Relaxed structures from a DFT study of randomly placed Ti atoms on Cu sites in Cu (Fm-3m); 5.8 per 100 lattice sites

They can include metastable forms, forms that only their symmetry keeps from distorting, and reference structures, such as a clean host or a free molecule. Many lattices were held, and may come from another functional. Learned potentials proposed many of the starting structures, and made any amorphous part.

A periodic cell (196 Cu and 12 Ti atoms), relaxed in PBEsol with the lattice free:
208
Lattice="3.5984 -8.9731 8.9708 3.6049 -7.1694 -10.7584 12.6115 5.3842 -0.0066" pbc="T T T"
Cu 5.352 -7.169 -8.978
Cu 7.178 -5.393 -9.027
Cu 10.844 -5.388 -8.967
Cu 9.046 -3.609 -9.033
Cu 12.611 -3.608 -8.955
Cu 16.215 -3.584 -8.954
Cu 14.449 -1.809 -8.928
Cu 5.4 -8.948 -7.154
Cu 8.974 -8.928 -7.227
Cu 10.846 -7.191 -7.195
Cu 7.161 -7.118 -7.218
Cu 5.314 -5.411 -7.189
Cu 9.043 -5.365 -7.211
Cu 12.63 -5.423 -7.163
Cu 16.218 -5.373 -7.197
Cu 10.842 -3.616 -7.173
Cu 14.387 -3.617 -7.192
Cu 12.599 -1.8 -7.2
Cu 3.58 -7.206 -7.144
Ti 7.144 -3.658 -7.137
Cu 14.426 0.006 -7.135
Cu 5.41 -10.796 -5.442
Cu 8.999 -10.756 -5.361
Cu 7.209 -8.984 -5.423
Cu 10.81 -8.955 -5.351
Cu 5.405 -7.163 -5.379
Cu 12.602 -7.19 -5.355
Ti 8.984 -7.138 -5.381
Cu 16.227 -7.142 -5.417
Cu 3.607 -5.379 -5.371
Cu 10.854 -5.364 -5.387
Cu 14.413 -5.395 -5.394
Cu 12.639 -3.59 -5.39
Cu 16.194 -3.606 -5.413
Cu 14.405 -1.808 -5.406
Cu 12.613 0.015 -5.395
Cu 7.138 -5.404 -5.339
Cu 5.328 -3.577 -5.319
Cu 9.035 -3.634 -5.335
Cu 7.18 -1.768 -5.336
Cu 10.89 -1.81 -5.344
Cu 8.991 -12.59 -3.596
Cu 7.198 -10.808 -3.62
Cu 14.472 -10.773 -3.582
Ti 5.426 -9.003 -3.601
Cu 8.977 -8.965 -3.569
Cu 16.242 -8.921 -3.624
Cu 3.596 -7.192 -3.58
Cu 14.407 -7.163 -3.581
Cu 18.029 -7.151 -3.631
Cu 10.813 -7.118 -3.58
Cu 5.377 -5.388 -3.567
Cu 12.628 -5.366 -3.594
Cu 16.202 -5.41 -3.603
Cu 7.186 -3.601 -3.61
Cu 10.828 -3.616 -3.565
Cu 14.435 -3.593 -3.618
Cu 9.043 -1.798 -3.631
Cu 12.623 -1.844 -3.565
Cu 5.375 -1.748 -3.593
Cu 10.849 -0.007 -3.604
Ti 14.389 0.026 -3.56
Cu 7.222 0.053 -3.596
Cu 12.587 1.846 -3.61
Cu 10.777 -10.782 -3.549
Cu 12.616 -8.936 -3.544
Cu 7.192 -7.156 -3.531
Cu 8.998 -5.353 -3.534
Cu 3.604 -3.548 -3.54
Cu 10.787 -8.915 -1.855
Cu 8.955 -14.374 -1.801
Cu 7.193 -12.554 -1.815
Cu 10.782 -12.619 -1.827
Cu 14.434 -12.59 -1.808
Cu 5.424 -10.791 -1.763
Cu 8.928 -10.771 -1.838
Cu 12.65 -10.76 -1.842
Ti 16.284 -10.748 -1.796
Cu 7.217 -8.978 -1.773
Cu 14.423 -8.941 -1.82
Cu 18.056 -8.923 -1.801
Cu 5.388 -7.165 -1.764
Cu 16.255 -7.169 -1.816
Cu 9.001 -7.149 -1.798
Cu 12.609 -7.12 -1.793
Cu 3.622 -5.395 -1.78
Cu 10.817 -5.381 -1.773
Cu 14.428 -5.352 -1.815
Cu 7.184 -5.344 -1.775
Cu 5.385 -3.577 -1.774
Cu 9.025 -3.586 -1.774
Cu 12.613 -3.611 -1.784
Cu 16.213 -3.604 -1.779
Cu 1.769 -3.522 -1.78
Cu 14.411 -1.857 -1.781
Cu 3.599 -1.763 -1.79
Ti 7.22 -1.784 -1.792
Cu 10.799 -1.813 -1.803
Cu 5.385 0.033 -1.796
Cu 9.065 0.023 -1.805
Cu 12.56 -0.006 -1.788
Cu 10.844 1.81 -1.806
Cu 12.608 3.62 -1.807
Ti 10.743 -10.749 -0.086
Cu 7.157 -14.365 0.012
Cu 8.935 -12.602 -0.032
Cu 7.231 -10.764 0.02
Cu 14.405 -10.739 -0.043
Cu 5.445 -8.966 -0.011
Cu 16.267 -8.954 0.037
Cu 8.972 -8.912 -0.008
Cu 12.6 -8.942 -0.036
Cu 3.615 -7.224 0.019
Cu 7.181 -7.15 -0.028
Cu 10.808 -7.185 -0.003
Cu 18.031 -7.169 0.03
Ti 14.454 -7.136 0.014
Cu 5.377 -5.366 0.016
Cu 9.003 -5.388 0.004
Cu 12.583 -5.365 0.025
Cu 16.26 -5.345 0.007
Cu 7.208 -3.602 0.046
Cu 10.79 -3.594 -0.001
Cu 14.403 -3.621 0.027
Cu 3.586 -3.541 -0.017
Cu 1.771 -1.773 0.02
Cu 9.04 -1.778 0.03
Cu 12.578 -1.84 0.012
Cu 5.386 -1.749 0.021
Cu 3.568 -0.017 -0.006
Cu 10.825 -0.004 0.004
Ti 14.409 -0.014 -0.016
Cu 7.234 0.055 -0.003
Cu 5.4 1.739 0.004
Cu 9.045 1.804 -0.011
Cu 12.599 1.808 0.012
Cu 10.838 3.563 0.002
Cu 5.355 -3.583 1.743
Cu 7.209 -1.745 1.731
Cu 7.21 -12.541 1.813
Cu 5.429 -10.722 1.789
Cu 8.973 -10.73 1.83
Ti 12.655 -10.739 1.834
Cu 7.206 -8.929 1.791
Cu 10.775 -8.949 1.826
Cu 14.456 -8.937 1.821
Cu 5.395 -7.182 1.783
Cu 8.995 -7.171 1.777
Cu 12.588 -7.192 1.815
Cu 16.274 -7.13 1.834
Cu 3.612 -5.389 1.801
Cu 7.188 -5.433 1.771
Cu 10.806 -5.393 1.788
Cu 14.414 -5.349 1.838
Cu 1.807 -3.561 1.813
Cu 9.034 -3.596 1.793
Cu 12.596 -3.6 1.806
Cu 16.225 -3.592 1.796
Cu 3.566 -1.768 1.801
Cu 10.829 -1.806 1.807
Cu 14.396 -1.844 1.799
Cu 5.397 0.02 1.8
Cu 9.046 0.012 1.775
Cu 12.586 -0.004 1.808
Cu 10.812 1.785 1.798
Ti 7.15 -3.58 3.548
Cu 14.413 -0.021 3.531
Cu 5.435 -12.509 3.598
Cu 7.179 -10.726 3.593
Cu 5.41 -8.95 3.573
Cu 8.988 -8.935 3.604
Cu 12.635 -8.927 3.636
Cu 3.577 -7.206 3.575
Cu 7.193 -7.168 3.594
Cu 10.803 -7.17 3.597
Cu 14.424 -7.15 3.576
Cu 5.375 -5.429 3.584
Cu 9.022 -5.427 3.57
Cu 12.601 -5.394 3.592
Cu 16.225 -5.35 3.588
Cu 3.627 -3.593 3.569
Cu 10.817 -3.603 3.574
Cu 14.392 -3.594 3.611
Cu 9.041 -1.78 3.571
Cu 12.609 -1.801 3.592
Cu 10.815 -0.002 3.593
Cu 3.61 -5.395 5.343
Cu 16.214 -3.586 5.349
Cu 5.398 -10.74 5.378
Cu 7.189 -8.955 5.379
Cu 5.375 -7.202 5.377
Cu 8.994 -7.16 5.401
Cu 12.663 -7.185 5.384
Cu 7.178 -5.426 5.409
Cu 10.859 -5.438 5.391
Cu 14.401 -5.364 5.366
Ti 9.043 -3.63 5.431
Cu 12.59 -3.578 5.372
Cu 14.413 -1.773 5.357
Cu 10.838 -1.75 5.389
Cu 14.434 -3.575 7.116
Cu 5.377 -8.972 7.174
Cu 3.59 -7.175 7.151
Cu 7.169 -7.216 7.179
Cu 10.833 -7.193 7.172
Cu 9.011 -5.449 7.232
Cu 12.651 -5.406 7.153
Cu 16.165 -3.59 8.949

A periodic cell (196 Cu and 12 Ti atoms), relaxed in PBEsol with the lattice free:
208
Lattice="3.5834 -7.196 -10.7728 -10.7801 3.5864 -7.184 7.1858 10.7843 -3.5781" pbc="T T T"
Cu -0.004 7.154 -21.492
Cu -1.731 3.597 -19.738
Cu 0.019 5.366 -19.723
Cu -1.748 1.763 -17.957
Ti -3.61 3.589 -17.983
Cu 0.029 3.587 -17.959
Cu -1.762 5.419 -17.951
Cu 1.818 5.385 -17.951
Cu 0.039 7.167 -17.993
Cu -5.365 -1.809 -17.917
Cu -3.536 0.008 -17.921
Cu -5.359 -3.611 -16.158
Cu -7.182 -1.816 -16.158
Cu -3.546 -1.774 -16.153
Cu 3.533 1.803 -16.174
Cu 5.345 3.597 -16.172
Cu 3.576 5.37 -16.161
Cu -1.804 7.14 -16.155
Ti 0.012 8.94 -16.171
Cu -5.373 -0.029 -16.144
Cu -1.767 0.012 -16.134
Cu 0.063 1.747 -16.138
Cu -3.567 1.764 -16.106
Ti -1.715 3.598 -16.087
Cu 1.766 3.603 -16.147
Cu -3.608 5.407 -16.13
Cu 0.064 5.457 -16.135
Cu 1.866 7.182 -16.146
Cu -3.564 -3.608 -14.384
Ti -0.049 -3.623 -14.37
Cu -5.333 -1.809 -14.398
Cu 1.749 -1.802 -14.37
Cu -7.175 -0.02 -14.378
Cu -5.376 5.404 -14.353
Cu -3.572 7.194 -14.354
Cu -1.821 -1.777 -14.348
Cu -3.581 0.005 -14.329
Cu -0.004 -0.03 -14.347
Cu 3.499 -0.04 -14.34
Cu -1.748 1.749 -14.302
Cu -5.378 1.783 -14.348
Cu 1.793 1.782 -14.341
Ti 5.294 1.8 -14.304
Cu -3.589 3.59 -14.329
Cu 0.063 3.603 -14.291
Cu 3.508 3.637 -14.342
Cu 7.173 3.6 -14.335
Cu 5.344 5.349 -14.347
Cu -1.775 5.435 -14.3
Cu 1.786 5.423 -14.324
Cu 0.006 7.187 -14.305
Cu 3.582 7.156 -14.318
Cu -1.814 8.979 -14.344
Cu 1.837 8.969 -14.327
Cu -0.022 -5.452 -12.561
Cu 3.493 -1.851 -12.558
Cu -3.574 -1.818 -12.551
Cu 5.33 -0.093 -12.57
Cu -5.341 -0.014 -12.576
Cu -7.157 1.746 -12.579
Cu -3.562 1.809 -12.573
Cu 7.198 1.835 -12.576
Cu -5.405 3.585 -12.575
Cu -1.777 3.594 -12.57
Cu 8.985 3.6 -12.56
Cu -3.586 5.378 -12.573
Cu -5.341 7.185 -12.585
Cu -3.594 8.96 -12.56
Cu 0 8.995 -12.562
Cu -1.812 10.752 -12.556
Cu -1.834 -3.636 -12.535
Cu 1.749 -3.591 -12.532
Cu -0.041 -1.792 -12.521
Cu -1.795 -0.02 -12.522
Cu 1.72 -0.019 -12.538
Cu 0.005 1.788 -12.53
Cu 3.492 1.812 -12.526
Cu 1.786 3.611 -12.501
Cu 5.345 3.644 -12.511
Cu 0.01 5.39 -12.518
Cu 3.567 5.393 -12.519
Cu 7.135 5.373 -12.535
Cu 5.377 7.15 -12.541
Cu -1.791 7.204 -12.533
Cu 1.789 7.195 -12.529
Cu 3.615 8.943 -12.543
Cu -0.052 -3.643 -10.764
Cu -7.171 -0.025 -10.786
Cu -3.589 -0.015 -10.778
Cu -8.993 1.76 -10.779
Cu -5.348 1.786 -10.807
Cu -1.813 1.794 -10.767
Cu 5.356 1.84 -10.786
Cu -7.162 3.602 -10.796
Cu -3.594 3.597 -10.786
Cu 7.185 3.585 -10.764
Cu -5.383 5.378 -10.794
Cu -1.816 5.395 -10.787
Cu 8.972 5.373 -10.795
Cu -3.591 7.176 -10.775
Cu -0.019 7.2 -10.763
Cu 7.16 7.158 -10.765
Cu -5.333 8.981 -10.755
Cu -1.814 8.984 -10.762
Cu 1.794 8.971 -10.756
Cu 0.009 10.742 -10.753
Cu -3.563 10.786 -10.78
Cu -1.807 12.584 -10.752
Cu 1.744 -5.399 -10.728
Cu 3.553 -3.58 -10.689
Cu -1.814 -1.832 -10.743
Cu 1.731 -1.835 -10.716
Cu 5.382 -1.827 -10.689
Cu -0.018 0 -10.72
Ti 3.568 -0.018 -10.734
Cu 1.736 1.81 -10.713
Cu -0.039 3.601 -10.746
Cu 3.561 3.593 -10.733
Cu 1.771 5.411 -10.748
Cu 5.369 5.389 -10.719
Cu 3.581 7.178 -10.739
Cu 1.754 -3.635 -8.96
Cu -0.038 -1.827 -8.962
Cu -5.354 -0.043 -8.98
Cu -1.835 -0.016 -8.993
Ti -7.156 1.786 -8.97
Cu -3.61 1.787 -8.984
Cu -0.049 1.803 -8.955
Cu -8.976 3.615 -9
Cu -5.348 3.609 -8.982
Cu -1.823 3.591 -8.984
Cu 1.765 3.609 -8.988
Cu 5.394 3.604 -8.964
Cu -7.178 5.362 -8.982
Cu -3.579 5.404 -8.995
Cu -0.041 5.392 -8.994
Cu 3.566 5.366 -8.976
Cu 7.222 5.375 -8.992
Cu -5.385 7.156 -8.998
Cu -1.803 7.189 -8.983
Cu 1.769 7.192 -8.976
Cu 5.386 7.162 -8.975
Cu -7.111 8.965 -9.02
Cu -3.572 8.98 -8.981
Cu -0.027 8.972 -8.98
Cu 3.582 8.988 -8.972
Cu -1.786 10.788 -8.99
Cu 1.786 10.763 -8.98
Cu 0.002 12.567 -8.999
Cu 3.587 -1.812 -8.916
Cu 1.749 -0.006 -8.912
Cu 5.421 0.013 -8.928
Cu 3.586 1.816 -8.944
Cu 3.589 7.168 -7.261
Cu -1.816 -1.826 -7.181
Cu 1.787 -1.843 -7.215
Cu -3.596 -0.029 -7.206
Cu -0.074 -0.011 -7.203
Cu 3.611 0.005 -7.196
Cu -5.367 1.787 -7.168
Cu -1.827 1.794 -7.203
Cu 1.767 1.833 -7.203
Cu -7.186 3.619 -7.178
Cu -3.602 3.607 -7.196
Cu -0.019 3.598 -7.203
Cu 3.588 3.606 -7.192
Cu -5.375 5.404 -7.203
Cu -1.806 5.387 -7.204
Cu 1.745 5.378 -7.214
Cu 5.427 5.391 -7.216
Cu -3.582 7.179 -7.205
Cu -0.038 7.185 -7.2
Cu 7.202 7.184 -7.192
Cu -1.813 8.978 -7.198
Cu 1.745 8.995 -7.202
Cu 5.427 8.977 -7.22
Cu -0.042 10.768 -7.195
Cu 3.58 10.804 -7.223
Cu 1.756 12.546 -7.204
Cu 1.785 -3.586 -5.406
Cu -0.025 -1.838 -5.446
Cu -1.815 -0.015 -5.417
Ti 1.782 -0.02 -5.426
Cu -3.602 1.781 -5.444
Cu -0.057 1.8 -5.402
Cu 3.613 1.833 -5.429
Cu -5.409 3.598 -5.431
Cu -1.823 3.605 -5.442
Cu 1.763 3.576 -5.388
Cu -3.607 5.418 -5.417
Cu -0.024 5.377 -5.411
Ti 3.585 5.437 -5.392
Cu -1.787 7.162 -5.402
Cu 1.714 7.197 -5.426
Cu 5.474 7.185 -5.392
Ti 3.62 8.939 -5.428
Cu 7.207 9.018 -5.375
Cu 5.39 10.766 -5.364
Cu -0.026 -0.047 -3.623
Cu -1.83 1.765 -3.637
Cu 1.795 1.812 -3.619
Cu -0.061 3.612 -3.637
Cu 3.634 3.576 -3.629
Cu 1.753 5.431 -3.622
Cu 5.415 8.988 -3.553
Cu 3.629 7.195 -3.532
Ti -0.035 1.807 -1.786
Ti 1.826 3.655 -1.776

A periodic cell (196 Cu and 12 Ti atoms), relaxed in PBEsol with the lattice free:
208
Lattice="-0.005 7.1706 10.7646 -0.0034 -10.7581 7.1777 14.4292 0 -0.0068" pbc="T T T"
Cu 14.421 0.006 0.002
Cu 0.002 -1.787 1.795
Cu 3.638 -1.776 1.777
Cu 7.228 -1.769 1.771
Ti 10.767 -1.792 1.783
Cu 1.806 0.022 1.777
Cu 5.416 -0.019 1.788
Cu 8.982 0.036 1.779
Cu 12.647 0.002 1.78
Cu 7.221 -3.562 3.549
Cu 14.421 -3.593 3.542
Cu 1.827 -1.754 3.542
Cu 0.004 0.05 3.542
Cu 12.63 -5.373 3.594
Cu 3.613 -3.554 3.56
Cu 10.813 -3.58 3.624
Cu 5.436 -1.787 3.572
Cu 8.976 -1.786 3.616
Cu 12.615 -1.772 3.571
Cu 3.632 -0.011 3.56
Cu 7.218 -0.012 3.603
Cu 10.775 -0.002 3.626
Cu 1.847 1.749 3.603
Cu 12.574 1.736 3.603
Cu 5.414 1.783 3.584
Cu 9.02 1.752 3.641
Cu 1.782 -7.179 5.344
Cu 5.408 -7.18 5.291
Cu 9.024 -7.171 5.346
Cu 3.62 -5.369 5.3
Cu 7.21 -5.338 5.323
Cu 1.797 -3.594 5.322
Cu 5.42 -3.564 5.332
Cu 9.009 -3.596 5.34
Cu 3.601 -1.774 5.338
Cu 5.406 -0.005 5.336
Cu 12.631 -7.173 5.353
Cu 10.79 -5.403 5.351
Cu 14.421 -5.368 5.376
Cu 12.614 -3.596 5.363
Cu 7.194 -1.808 5.39
Cu 10.822 -1.792 5.379
Ti 0.016 -1.749 5.37
Cu 1.857 0.031 5.395
Cu 9.003 -0.023 5.432
Cu 12.588 0.018 5.379
Cu 0.003 1.706 5.427
Cu 3.65 1.788 5.383
Cu 7.194 1.798 5.367
Cu 10.79 1.806 5.427
Cu 1.857 3.567 5.412
Cu 12.585 3.562 5.47
Cu 5.398 -9.036 7.143
Cu 9.028 -9.011 7.132
Cu 12.605 -8.964 7.149
Ti 3.645 -7.153 7.146
Ti 7.186 -7.203 7.122
Cu 10.806 -7.186 7.13
Cu 14.42 -7.199 7.14
Cu 1.793 -5.381 7.13
Cu 12.587 -5.381 7.126
Cu 9.033 -5.344 7.148
Cu 10.824 -3.588 7.142
Cu 8.997 -1.856 7.139
Cu 7.162 0.016 7.124
Cu 8.984 1.841 7.134
Cu 0.018 3.542 7.135
Cu 1.804 -8.98 7.157
Cu 5.418 -5.338 7.157
Cu -0.002 -3.577 7.168
Ti 3.588 -3.57 7.182
Cu 7.203 -3.602 7.16
Cu 1.809 -1.772 7.179
Cu 5.43 -1.791 7.17
Cu 12.601 -1.787 7.175
Cu 3.669 -0.018 7.17
Cu 10.823 -0.013 7.177
Cu 14.411 0.008 7.213
Cu 1.838 1.798 7.174
Cu 5.407 1.801 7.168
Cu 12.607 1.784 7.192
Cu 3.639 3.576 7.194
Cu 7.191 3.596 7.158
Cu 10.782 3.602 7.195
Cu 14.418 -8.921 8.932
Cu 12.553 -7.197 8.945
Ti 8.94 -0.014 8.922
Cu 10.809 1.795 8.935
Ti 0.039 5.367 8.939
Cu 7.196 5.383 8.94
Cu 3.629 -8.992 8.973
Cu 7.18 -8.991 8.991
Cu 10.836 -9.039 8.969
Cu 1.816 -7.208 8.985
Cu 5.417 -7.168 9.002
Ti 9.064 -7.174 9.012
Ti 0 -5.392 8.978
Cu 3.575 -5.375 9.02
Cu 7.213 -5.35 8.989
Cu 10.864 -5.327 8.976
Cu 5.413 -3.604 9.007
Cu 9.015 -3.592 8.972
Cu 12.605 -3.555 8.969
Cu 1.803 -3.522 9.022
Cu 7.168 -1.851 8.967
Cu 3.657 -1.769 9.026
Cu 10.798 -1.818 8.962
Cu 14.4 -1.828 8.981
Ti 1.814 0.011 8.998
Cu 5.448 -0.005 8.992
Cu 12.632 -0.004 8.957
Cu 3.673 1.792 8.987
Cu 7.15 1.844 8.962
Cu 14.412 1.844 8.977
Cu 1.846 3.537 8.977
Cu 5.404 3.633 8.984
Cu 8.982 3.573 8.964
Cu 12.606 3.584 8.956
Cu 3.579 5.384 8.962
Cu 10.817 5.364 8.982
Cu 10.803 3.546 10.736
Cu 5.405 5.402 10.748
Cu 8.983 5.371 10.715
Cu 3.596 -7.203 10.775
Cu 7.198 -7.175 10.777
Cu 10.87 -7.185 10.822
Ti 14.383 -7.221 10.844
Cu 1.831 -5.372 10.82
Cu 5.405 -5.385 10.769
Cu 12.577 -5.354 10.818
Cu 9.031 -5.327 10.796
Cu -0.001 -3.607 10.831
Cu 3.621 -3.568 10.787
Cu 7.212 -3.598 10.804
Cu 10.809 -3.549 10.788
Cu 1.791 -1.805 10.817
Cu 5.431 -1.791 10.796
Cu 8.976 -1.824 10.792
Cu 12.652 -1.831 10.787
Cu 3.649 0.015 10.819
Cu 7.192 0.006 10.81
Ti 10.849 0.01 10.797
Cu 14.381 0.008 10.766
Cu 1.81 1.822 10.808
Cu 5.413 1.806 10.786
Cu 8.978 1.824 10.777
Cu 12.655 1.837 10.773
Cu 0.024 3.589 10.801
Cu 3.615 3.596 10.778
Cu 7.184 3.61 10.764
Cu 1.824 5.383 10.792
Cu 12.628 5.363 10.756
Cu 9.005 -7.148 12.526
Cu 3.638 -5.389 12.543
Cu 7.207 -5.384 12.543
Cu 1.793 -0.001 12.537
Cu 5.398 -7.166 12.555
Cu 10.787 -5.368 12.577
Cu 14.419 -5.36 12.596
Cu 1.81 -3.597 12.583
Cu 5.407 -3.596 12.557
Cu 9.022 -3.583 12.606
Cu 12.609 -3.586 12.592
Cu -0.004 -1.774 12.575
Cu 3.606 -1.799 12.561
Cu 7.208 -1.805 12.583
Cu 10.824 -1.826 12.609
Cu 5.409 -0.007 12.605
Cu 8.994 -0.001 12.569
Cu 12.647 0.008 12.604
Cu 0.01 1.77 12.569
Cu 3.61 1.806 12.571
Cu 7.184 1.794 12.559
Cu 10.816 1.848 12.6
Cu 1.809 3.606 12.577
Cu 5.409 3.606 12.552
Cu 8.976 3.572 12.557
Cu 12.632 3.579 12.557
Cu 1.846 -5.402 14.321
Cu 5.395 -5.387 14.34
Cu 12.597 -5.384 14.339
Cu 0.007 -3.553 14.334
Cu 3.605 -3.602 14.321
Cu 7.205 -3.627 14.32
Cu 1.797 -1.793 14.329
Cu 5.402 -1.817 14.323
Cu 3.571 -0.009 14.322
Cu 10.824 0.008 14.318
Cu 1.789 1.794 14.327
Cu 5.41 1.808 14.319
Cu 9 1.789 14.328
Cu 8.998 -5.401 14.355
Cu 10.814 -3.615 14.383
Cu 9.015 -1.797 14.351
Cu 12.623 -1.796 14.36
Cu 0.002 -0.002 14.364
Cu 7.223 0 14.355
Cu 1.819 -3.558 16.131
Cu 5.393 -3.607 16.118
Cu 9.01 -3.604 16.114
Cu 12.608 -3.574 16.13
Cu 7.204 -1.853 16.069
Cu -0.008 -1.818 16.141
Cu 3.61 -1.805 16.086
Cu 10.805 -1.775 16.106
Cu 3.584 -3.584 17.925
Cu 7.211 -3.586 17.912
Cu 10.821 -3.58 17.893
